Simulation summary

intermetallic NiCu₂ (space group Immm, no. 71), (110) surface, film thickness 10.2 Å by WC (remark: doubtful) => electronic DOS in a window of about ±0.2 eV centered on the Fermi energy 0.676 states/eV per atom